HSE06 run on InAl7N8 in Cm, Si_i, chemically ordered alloy (remark: a lower state may be missing; not converged with the cell's size; the host's gap may be too narrow; this method missed its lab check) finished: (-1/0) thermodynamic transition level below the conduction band edge = 0.93 eV
DD-PBE0 on HSE06 geometries run on beta-Si3N4 in P63/m, vanadium (V, which isn't a vacancy) on Si's site, charge 0, spin 1/2, about Cs symmetry, nucleus: Si with 4 N at 1.72 to 1.73 Å, 3.08 Å from the atom with the most spin (remark: the isotropic part lacks core polarization) finished: isotropic HFCC of ²⁹Si = -15.1 MHz, ²⁹Si anisotropic HFCC A_aniso (A∥ = A_iso + 2A_aniso) = -1.40 MHz
DD-RSH-CAM run on lead zirconate titanate 50/50 in R3m, Co_i (remark: a lower state may be missing; less sure for a partly filled d or f shell; this method missed its lab check) finished: (+3/+5) thermodynamic transition level above the valence band edge = 0.30 eV, (+3/+5) thermodynamic transition level below the conduction band edge = 4.11 eV, (+2/+3) thermodynamic transition level above the valence band edge = 1.10 eV, (+2/+3) thermodynamic transition level below the conduction band edge = 3.32 eV, (-1/+2) thermodynamic transition level above the valence band edge = 3.46 eV, (-1/+2) thermodynamic transition level below the conduction band edge = 0.95 eV
r2SCAN run on amorphous indium gallium zinc oxide with an atomic ratio of In:Ga:Zn = 2:1:3, O atom (bonded to 1 In, 1 Ga and 2 Zn at 1.91 to 2.21 Å), melt-quench model no. 3, without defects (remark: such values missed their lab check; a learned potential made the glass) finished: ¹⁷O quadrupole coupling constant (C_Q) = 5.03 MHz, electric-field-gradient (EFG) asymmetry η = 0.77
r2SCAN run on amorphous In-Ga oxide (In:Ga = 1:2), O atom (bonded to 3 In; 1.45 Å from the defect) at interstitial H (charge -1; as a hydroxyl; nearest metals In at 2.5 Å, In at 2.5 Å, Ga at 2.5 Å, Ga at 2.6 Å and In at 2.6 Å) (remark: not checked against measurements; a learned potential made the glass; metals trap two of the electrons, and in HSE06 such forms are almost never as stable as charge +1; without the cell's charged background, about 0.2 eV higher per unit of positive charge; with the core hole its sign may differ) finished: O 1s XPS binding energy shift (initial-state approximation) referenced to the mean of all O sites in the defect-free film = -0.25 eV, ΔE_B(O 1s, initial state) with respect to the same site in the defect-free cell = 0.17 eV
DD-RSH-CAM run on silicon carbodiimide nitride in Aea2, Fe_i (remark: a lower state may be missing; this method missed its lab check on levels) finished: emission bandwidth at 300 K for hole capture by a center of charge +1 = 1.11 eV
r²SCAN+rVV10 run on bulk ZnCl2 in Pna21, etch reaction ZnCl2(s) + 2 Htfac(g) → Zn(tfac)2(g) + 2 HCl(g) (tfac = trifluoroacetylacetonate) finished: energy of the overall reaction per atom removed = 1.76 eV
r²SCAN+rVV10 run on Ruddlesden-Popper Ca5Sn4O13, stress-free, space group Cmc21, the ideal Ruddlesden-Popper cell's axes a ≤ b (remark: not checked against measurements) finished: mean metal–anion–metal bridging angle between octahedra = 146.4 deg, largest deviation of α, β or γ from 90° = 1.8 deg